transition-state theory on optB88-vdW//r²SCAN+rVV10 run on clean Ru(0001) surface, (cyclopentadienyl)trimethoxohafnium adsorbed on a full inhibitor layer of acetic acid (bound by AcOH → C2H3O2* + ½ H2; 7.6 per nm²), surface cell area 1.57 nm², p = 10 Pa (remark: not checked against measurements; with estimated vibrations) finished: log10 of the equilibrium fractional coverage by the intact molecule at 250 °C, ignoring reactions = -8.7
LAK on r²SCAN geometries run on a-GaZnO (Ga:Zn = 2:1), O atom (neighbours Ga at 1.86 Å (which has 4 O), Ga at 1.95 Å (5 O), Ga at 1.99 Å (3 O); 2.07 Å from the defect) at an O vacancy holding two H (charge 0; as two H on metals; the missing O was bonded to 3 Ga; nearest metals Ga at 1.6 Å, Ga at 2.2 Å, Ga at 3.1 Å, Zn at 3.2 Å and Ga at 3.3 Å) (remark: such values missed their lab check; a learned potential made the glass) finished: ¹⁷O C_Q = 5.75 MHz, ηQ = 0.34